DFT results

compound	symmetry	functional	calculated smallest direct gap [eV]
ScSH	P-6m2	HSE06 hybrid DFT	1.643
C3F6	P-1	DD-r²SCANH	10.14